Computed values

At the PBEsol+DMFT at 600 K level, CuF₂O₂Sr₂ in #139 (double counting: following, kelvin: 600) shows a spectral weight on magnetic ions normalised to the total at the poorer edge of the DMFT energy gap, assigned 0 if there is no gap or a broad band sets it of 0.0 %.